Calculated properties

compound & case & functional & remark & net Si GPC at 100 °C [atoms/nm²] & net Ti GPC at 100 °C [atoms/nm²] & net Si GPC at 200 °C [atoms/nm²] & net Ti GPC at 200 °C [atoms/nm²] & net Si GPC at 300 °C [atoms/nm²] & net Ti GPC at 300 °C [atoms/nm²] \\
\hline
thermal ALD of TiSi2 on Si-terminated C49-TiSi2(021) (axes a < c < b) from Ti(CH3)Cl3, then SiH2Cl2 & doses: 10 Pa for 2 s then 100 Pa for 10 s, with 5 s purges & a mean-field microkinetic model on optB88-vdW//rev-vdW-DF2 (worse than guessing on published processes) & this model missed its lab check; the model has no sink for the precursor's carbon, so any that stays limits growth; some by-products' volatility is assumed; saturation is unsure, as dense layers rebuild the surface; no growth of TiSi2, with solid C favoured; that may be false, as this functional puts deposition too far uphill & 0.00 & 0.00 & 0.00 & 0.00 & -0.0051 & 0.00 \\